Simulation summary

PtMoTiHf in P4mm by hybrid DFT (HSE06) -> N(E) within ~0.2 eV of E_F 0.487 states/eV per atom, mean carrier speed at the Fermi energy 4.991 10⁵ m/s